DFT results

We ran r2SCAN + spin-orbit coupling on NaTlSiO₄ (Pnma, #62) and found that its r2SCAN gap with the coupling is 1.96 eV.